When the reaction FC6H4NH2* → FC6H4NH2 at a full inhibitor layer of FC6H4NH2 (bound by FC6H4NH2 + OH* → C6H5NF* + H2O; 3.6 per nm²) on amorphous Al2O3 with 7.2 OH per nm² (1.11 nm² cell) is calculated with transition-state theory on HSE06-D3(BJ)//r²SCAN+rVV10 (remark: r2SCAN+rVV10 missed its lab check on layers' densities and losses; no saddle was found; one patch of a glass that a learned potential made; the loss may only thin the layer; the slab has a lower form; with estimated vibrations), the log10 of the site-normalised net rate (s⁻¹) at 150 °C, parallel reactions not considered is 1.5, the log10 of the site-normalised net rate (s⁻¹) at 250 °C, parallel reactions not considered is 4.9, the log10 of the site-normalised net rate (s⁻¹) at 350 °C, parallel reactions not considered is 7.1 and the log10 of the site-normalised net rate (s⁻¹) at 450 °C, parallel reactions not considered is 8.7. When the reaction [C5H7O2]* + HfCl4 → Cl* + [C5H7O2]HfCl3 at a full inhibitor layer of acetylacetone (enol) (bound by Hacac + NH2* → C5H7O2* + NH3; 3.4 per nm²), less one molecule per cell, on amorphous Si$_{3}$N$_{4}$ film surface with NH$_{2}$ and NH site densities of 4.3 and 4.3 nm⁻², respectively (surface cell area 1.16 nm², p = 10 Pa) is calculated with transition-state theory on rev-vdW-DF2//r²SCAN+rVV10 (remark: not checked against measurements; an unconfirmed saddle; its edge-sharing tetrahedra may be unusually reactive; one patch of a glass that a learned potential made; the separated products may be too high; the slab has a lower form; with estimated vibrations), the log10 of the site-normalised net rate (s⁻¹) at 150 °C, parallel reactions not considered is -11.0, the log10 of the site-normalised net rate (s⁻¹) at 250 °C, parallel reactions not considered is -8.1 and the log10 of the site-normalised net rate (s⁻¹) at 350 °C, parallel reactions not considered is -7.1. When the reaction O-H* + Ru(tmm)(CO)3 → O-Ru(CO)3(tmm·H)* (Ru(tmm)(CO)3 = tricarbonyl(trimethylenemethane)ruthenium) at a full inhibitor layer of (dimethylamino)trimethylsilane (bound by SiMe3(NMe2) + H* → SiC3H9* + C2H7N; 3.0 per nm²), less one molecule per cell, on hydroxylated m-ZrO$_{2}$($\bar{1}$11), bridging OH coverage 4.5 nm⁻² (surface cell area 1.33 nm², p = 10 Pa) is calculated with transition-state theory on HSE06-D3(BJ)//r²SCAN+rVV10 (remark: not checked against measurements; the product can fall back, so it assumes a further step that takes 1 s; with estimated vibrations), the log10 of the site-normalised net rate (s⁻¹) at 150 °C, parallel reactions not considered is -13.1, the log10 of the site-normalised net rate (s⁻¹) at 250 °C, parallel reactions not considered is -13.2 and the log10 of the site-normalised net rate (s⁻¹) at 350 °C, parallel reactions not considered is -13.2. When the reaction O-H* + SiMe(NMe2)3 → O-SiMe(NMe2)2* + HNMe2 (SiMe(NMe2)3 = tris(dimethylamino)(methyl)silane) on amorphous SiO$_{2}$ surface bearing 4.1 OH groups per nm² (surface cell area 1.45 nm², p = 10 Pa) is calculated with transition-state theory on ωB97M-V//r²SCAN+rVV10 (remark: r2SCAN+rVV10 missed its lab check on sticking probabilities; one patch of a glass that a learned potential made; the slab has a lower form), the log10 of the site-normalised net rate (s⁻¹) at 150 °C, parallel reactions not considered is 0.2, the log10 of the site-normalised net rate (s⁻¹) at 250 °C, parallel reactions not considered is -0.7, the log10 of the site-normalised net rate (s⁻¹) at 350 °C, parallel reactions not considered is -1.2 and the log10 of the site-normalised net rate (s⁻¹) at 450 °C, parallel reactions not considered is -1.6. When the reaction [C4H9O3P]H* + Ru(EtCp)2 → [C4H9O3P]Ru(EtCp)* + EtCpH (Ru(EtCp)2 = bis(ethylcyclopentadienyl)ruthenium) at a full inhibitor layer of butylphosphonic acid (bound by BuPO3H2 + OH* → PC4H10O3* + H2O; 5.6 per nm²), less one molecule per cell, on Cu$_{2}$O(100) with 5.6 bridging OH per 100 Å² (model for the native oxide on copper) (surface cell area 1.43 nm², p = 10 Pa) is calculated with transition-state theory on rev-vdW-DF2//r²SCAN+rVV10 (remark: not checked against measurements; from a constrained structure, not a true saddle; the final products' energy is unknown; the reference layer relaxed to a lower form; with estimated vibrations), the log10 of the site-normalised net rate (s⁻¹) at 150 °C, parallel reactions not considered is -55.7, the log10 of the site-normalised net rate (s⁻¹) at 250 °C, parallel reactions not considered is -45.1 and the log10 of the site-normalised net rate (s⁻¹) at 350 °C, parallel reactions not considered is -37.9. We ran transition-state theory on rev-vdW-DF2//r²SCAN+rVV10 on the reaction Hf(NMe2)4 → Hf(NMe2)3* + NMe2* (Hf(NMe2)4 = tetrakis(dimethylamido)hafnium) at a full inhibitor layer of isopropanol (bound by iPrOH → C3H7O* + ½ H2; 3.8 per nm²), less one molecule per cell, on bare Ru(0001) (1.57 nm² cell, gas at 10 Pa) (remark: not checked against measurements; no saddle was found; the inhibitors move aside, over an unknown barrier; the product can fall back, so it assumes a further step that takes 1 s; the products lie above the transition state; with estimated vibrations) and found that its log10 of the site-normalised net rate (s⁻¹) at 150 °C, parallel reactions not considered is -24.4, its log10 of the site-normalised net rate (s⁻¹) at 250 °C, parallel reactions not considered is -23.6 and its log10 of the site-normalised net rate (s⁻¹) at 350 °C, parallel reactions not considered is -23.0. We ran transition-state theory on r²SCAN+rVV10 on the reaction IMe → C5H7N2* + H* (by C-H scission, with the H going to the surface's N; IMe = 1,3-dimethylimidazol-2-ylidene) on clean TiN(100) (surface cell area 1.16 nm², p = 10 Pa) (remark: this method missed its lab check on sticking probabilities; the product can fall back, so it assumes a further step that takes 1 s; with estimated vibrations) and found that its log10 of the site-normalised net rate (s⁻¹) at 150 °C, parallel reactions not considered is -10.1, its log10 of the site-normalised net rate (s⁻¹) at 250 °C, parallel reactions not considered is -8.6, its log10 of the site-normalised net rate (s⁻¹) at 350 °C, parallel reactions not considered is -8.9 and its log10 of the site-normalised net rate (s⁻¹) at 450 °C, parallel reactions not considered is -9.7. We ran transition-state theory on r²SCAN+rVV10 on the reaction HfCl4 → HfCl3* + Cl* at a full inhibitor layer of butylphosphonic acid (bound by BuPO3H2 → PC4H10O3* + ½ H2; 5.4 per nm²) on W (110), bare (surface cell area 1.48 nm², p = 10 Pa) (remark: not checked against measurements; from a constrained structure, not a true saddle; includes a rearrangement of the surface; the inhibitors move aside, over an unknown barrier; the product can fall back, so it assumes a further step that takes 1 s; the top may be a constrained point on the way into the layer; with estimated vibrations) and found that its log10 of the site-normalised net rate (s⁻¹) at 150 °C, parallel reactions not considered is -15.3, its log10 of the site-normalised net rate (s⁻¹) at 250 °C, parallel reactions not considered is -12.5 and its log10 of the site-normalised net rate (s⁻¹) at 350 °C, parallel reactions not considered is -11.8. We ran transition-state theory on r²SCAN+rVV10 on the reaction Ru(tmm)(CO)3 → Ru(tmm)(CO)2* + CO (Ru(tmm)(CO)3 = tricarbonyl(trimethylenemethane)ruthenium) at a full inhibitor layer of bis(dimethylamino)dimethylsilane (bound by SiMe2(NMe2)2 + H* → SiC4H12N* + C2H7N; 3.1 per nm²) on amorphous Ta$_{2}$O$_{5}$ surface bearing 4.7 OH groups per nm² (surface cell area 1.27 nm², p = 10 Pa) (remark: not checked against measurements; from a constrained structure, not a true saddle; one patch of a glass that a learned potential made; the final products' energy is unknown; the slab has a lower form; with estimated vibrations) and found that its log10 of the site-normalised net rate (s⁻¹) at 150 °C, parallel reactions not considered is -47.4, its log10 of the site-normalised net rate (s⁻¹) at 250 °C, parallel reactions not considered is -38.5 and its log10 of the site-normalised net rate (s⁻¹) at 350 °C, parallel reactions not considered is -32.4. When the reaction MoOCl4 → MoOCl3* + Cl* at a full inhibitor layer of 3-hexyne (bound by hexyne → C6H9* + ½ H2; 3.3 per nm²), less one molecule per cell, on Mo (110), bare (surface cell area 1.54 nm², p = 10 Pa) is calculated with transition-state theory on optB88-vdW//r²SCAN+rVV10 (remark: not checked against measurements; an upper limit; other bonds change too; with estimated vibrations), the log10 of the site-normalised net rate (s⁻¹) at 250 °C, parallel reactions not considered is 4.2, the log10 of the site-normalised net rate (s⁻¹) at 400 °C, parallel reactions not considered is 4.1 and the log10 of the site-normalised net rate (s⁻¹) at 550 °C, parallel reactions not considered is 4.1. We ran transition-state theory on r²SCAN+rVV10 on the reaction Hf(NMe2)4 → HfC8H24N4(H)* (in which the surface's O-H bond parts, with what it took from the surface in brackets; Hf(NMe2)4 = tetrakis(dimethylamido)hafnium) at a full inhibitor layer of (diethylamino)trimethylsilane (bound by SiMe3(NEt2) + H* → SiC3H9* + C4H11N; 2.5 per nm²), less one molecule per cell, on amorphous HfO$_{2}$ surface bearing 6.7 OH groups per nm² (surface cell area 1.19 nm², p = 10 Pa) (remark: not checked against measurements; a product has no bond to the surface, and might desorb; one patch of a glass that a learned potential made; the product can fall back, so it assumes a further step that takes 1 s; with estimated vibrations) and found that its log10 of the site-normalised net rate (s⁻¹) at 150 °C, parallel reactions not considered is -12.4, its log10 of the site-normalised net rate (s⁻¹) at 250 °C, parallel reactions not considered is -14.0 and its log10 of the site-normalised net rate (s⁻¹) at 350 °C, parallel reactions not considered is -15.1. When the reaction HBpin → C6H12BO2* + H* (by C-H scission; HBpin = pinacolborane) on Cu (111), bare (surface cell area 0.88 nm², p = 10 Pa) is calculated with transition-state theory on rev-vdW-DF2//r²SCAN+rVV10 (remark: this method missed its lab check on sticking probabilities; assumes that the H is carried off; with estimated vibrations), the log10 of the site-normalised net rate (s⁻¹) at 150 °C, parallel reactions not considered is -10.5, the log10 of the site-normalised net rate (s⁻¹) at 250 °C, parallel reactions not considered is -8.4, the log10 of the site-normalised net rate (s⁻¹) at 350 °C, parallel reactions not considered is -6.9 and the log10 of the site-normalised net rate (s⁻¹) at 450 °C, parallel reactions not considered is -5.9. We ran transition-state theory on optB88-vdW//r²SCAN+rVV10 on the reaction O-H* + Ti(NMe2)4 → O-Ti(NMe2)3* + HNMe2 (Ti(NMe2)4 = tetrakis(dimethylamido)titanium) at a full inhibitor layer of aniline (bound by aniline + OH* → C6H6N* + H2O; 2.7 per nm²), less one molecule per cell, on amorphous TiO$_{2}$ surface bearing 4.1 OH groups per nm² (surface cell area 1.46 nm², p = 10 Pa) (remark: not checked against measurements; one patch of a glass that a learned potential made; with estimated vibrations) and found that its log10 of the site-normalised net rate (s⁻¹) at 150 °C, parallel reactions not considered is 3.9, its log10 of the site-normalised net rate (s⁻¹) at 250 °C, parallel reactions not considered is 4.1 and its log10 of the site-normalised net rate (s⁻¹) at 350 °C, parallel reactions not considered is 3.4. We ran transition-state theory on rev-vdW-DF2//r²SCAN+rVV10 on the reaction BuSH → SBu* + H* (by S-H scission; BuSH = butanethiol) on native oxide of tungsten, modeled as amorphous WO$_{3}$ with 4.1 OH per nm² (surface cell area 1.46 nm², p = 10 Pa) (remark: this method missed its lab check on sticking probabilities; one patch of a glass that a learned potential made; the product can fall back, so it assumes a further step that takes 1 s; with estimated vibrations) and found that its log10 of the site-normalised net rate (s⁻¹) at 150 °C, parallel reactions not considered is -10.7, its log10 of the site-normalised net rate (s⁻¹) at 250 °C, parallel reactions not considered is -11.2, its log10 of the site-normalised net rate (s⁻¹) at 350 °C, parallel reactions not considered is -11.5 and its log10 of the site-normalised net rate (s⁻¹) at 450 °C, parallel reactions not considered is -11.8. We ran transition-state theory on r²SCAN+rVV10 on the reaction HfCp(OMe)3 → Hf(C5H5)(OMe)2* + OMe* (opening one of the surface's Si-Si bonds; HfCp(OMe)3 = (cyclopentadienyl)trimethoxohafnium) on Si(100) (2×1) reconstructed surface with every dimer atom capped by one H (surface cell area 1.18 nm², p = 10 Pa) (remark: this method missed its lab check on sticking probabilities; a lower path may exist; the product can fall back, so it assumes a further step that takes 1 s; with estimated vibrations) and found that its log10 of the site-normalised net rate (s⁻¹) at 150 °C, parallel reactions not considered is -31.1, its log10 of the site-normalised net rate (s⁻¹) at 250 °C, parallel reactions not considered is -28.4, its log10 of the site-normalised net rate (s⁻¹) at 350 °C, parallel reactions not considered is -26.6 and its log10 of the site-normalised net rate (s⁻¹) at 450 °C, parallel reactions not considered is -25.3.